DFT results

A neutral O-site vacancy (V(O)) (next to 2 Ge and 1 Ti) in TiGeO₄ (space group P2₁2₁2, No. 18) (24-atom cell, from the pure elements) was studied in MACE-MPA-0 (machine-learned potential), where its E_form equals 3.6 eV.

Within GGA-PBEsol, a neutral F-site vacancy (V(F)) (3-fold site) in LiCaUF₈ (space group I4̄, No. 82) (33-atom cell, from the pure elements) is found to have an E_form of 3.3 eV.

Within LDA, a neutral P-site vacancy (V(P)) (site 1 of 3) in In₈P₃As₄Sb (space group R3m, No. 160) (48-atom cell, from the pure elements) (remark: doubtful: it includes the strain energy of another functional's geometry) is found to have an E_form of 2.6 eV.

Within HSE06, a neutral Cu-on-Te antisite (3-fold site) in SrScCuTe3 (space group Cmcm) (36-atom cell, from the pure elements) (remark: doubtful: it includes the strain energy of another functional's geometry) is found to have an E_form of 3.8 eV.

A neutral He interstitial defect (Heᵢ) in α-uranium(VI) oxide (space group P3̄m1, No. 164) (36-atom cell, O-rich) was studied in OFR2 (remark: doubtful: it includes the strain energy of another functional's geometry), where its E_form equals 0.8 eV.

Within mBEEF, a neutral Sb-site vacancy (V(Sb)) (site 2 of 4) in In₆AlSb₇ (space group I4̄m2, No. 119) (28-atom cell, from the pure elements) (remark: doubtful: it includes the strain energy of another functional's geometry) is found to have an E_form of 2.3 eV.

Within rev-vdW-DF2, a neutral Pd-site vacancy (V(Pd)) (site 3 of 4) in MgTi₂Pd₉ (space group P4/mmm, No. 123) (48-atom cell, from the pure elements) (remark: doubtful: it includes the strain energy of another functional's geometry) is found to have an E_form of 1.9 eV.

A neutral H interstitial in Ba3AgSb2O9 (space group P-3m1) (45-atom cell, from the pure elements) was studied in r²SCAN (remark: doubtful: a missing or small moment may come from starting with too little spin, or none), where its E_form equals -1.0 eV.

A neutral Se vacancy in TaSnS3Se (space group P3m1) (24-atom cell, from the pure elements) was studied in OFR2 (remark: doubtful: it includes the strain energy of another functional's geometry), where its E_form equals 2.4 eV.

Within HSE06, a neutral S-site vacancy (V(S)) (next to 6 Pb) in Pb₄SnS₄Se (space group C2/m, No. 12) (30-atom cell, from the pure elements) (remark: doubtful: it includes the strain energy of another functional's geometry) is found to have an E_form of 2.1 eV.

A neutral O vacancy (next to 1 Si) in Hf2GeSiO8 (space group C2) (24-atom cell, from the pure elements) was studied in MACE-MPA-0 (machine-learned potential), where its E_form equals 5.9 eV.

Within mBEEF, a neutral Sc-site vacancy (V(Sc)) in ScAsSe (space group I4/mmm, No. 139) (30-atom cell, from the pure elements) (remark: doubtful: it includes the strain energy of another functional's geometry) is found to have an E_form of 5.6 eV.